Calculated properties

## 4H-carborundum, Ca_C defect, 4H polytype, off-center Ca on the hexagonal C site, charge state +2, free-carrier scattering neglected, directionally averaged
r²SCAN + T-matrix and Boltzmann transport results
remark: this method missed its lab check on dopants that give free carriers; the defect's scattering is probably a little low; may not be converged in the phonon mesh; rough, as its electronic state depends on the k-points
threshold defect concentration (lowering the lattice thermal conductivity at 300 K by 10%): 1.6e+18 cm⁻³
threshold defect concentration (lowering the lattice thermal conductivity at 300 K by 50%): 3.3e+19 cm⁻³

## bromellite (beryllium monoxide), La_Be defect, direction-averaged, defect charge +1, carrier-phonon scattering not included
HSE06 (partly with r²SCAN force constants) + T-matrix and Boltzmann transport results
remark: the same calculation in r2SCAN missed its lab check on dopants that give free carriers; the defect's scattering is probably a little low
threshold defect concentration (lowering the lattice thermal conductivity at 300 K by 10%): 2.7e+18 cm⁻³
threshold defect concentration (lowering the lattice thermal conductivity at 300 K by 50%): 4e+19 cm⁻³

## ZnO (zinc monoxide), K-on-Zn substitution, direction-averaged, defect charge -1, carrier-phonon scattering not included
r²SCAN + T-matrix and Boltzmann transport results
remark: this method missed its lab check on dopants that give free carriers; the defect's scattering is probably a little low
threshold defect concentration (lowering the lattice thermal conductivity at 300 K by 10%): 1.2e+19 cm⁻³
threshold defect concentration (lowering the lattice thermal conductivity at 300 K by 50%): 2.1e+20 cm⁻³

## IGZO (ZnInGaO₄) (R3m), Ag_Ga defect, ordered structure, neutral defect, directionally averaged
r²SCAN + T-matrix and Boltzmann transport results
remark: this method missed its lab check; the real, disordered material conducts heat much less well
threshold defect concentration (lowering the lattice thermal conductivity at 300 K by 10%): 3.2e+19 cm⁻³
threshold defect concentration (lowering the lattice thermal conductivity at 300 K by 50%): 8.9e+20 cm⁻³

## zinc-blende InAs (F-43m), V on In's site, neutral, 2 unpaired electrons
r²SCAN + T-matrix and Boltzmann transport results
remark: this method missed its lab check; leaves out scattering by the defect's spin or reorientation; the host's gap nearly or wholly closes in this functional
threshold defect concentration (lowering the lattice thermal conductivity at 300 K by 10%): 2.8e+19 cm⁻³
threshold defect concentration (lowering the lattice thermal conductivity at 300 K by 50%): 4.3e+20 cm⁻³

## aluminium arsenide (AlAs), Fᵢ defect, -1 charge state, excluding phonon scattering by free carriers
HSE06 (partly with r²SCAN force constants) + T-matrix and Boltzmann transport results
remark: the same calculation in r2SCAN missed its lab check on dopants that give free carriers; the defect's scattering is probably a little low
threshold defect concentration (lowering the lattice thermal conductivity at 300 K by 10%): 5.1e+18 cm⁻³
threshold defect concentration (lowering the lattice thermal conductivity at 300 K by 50%): 7.2e+19 cm⁻³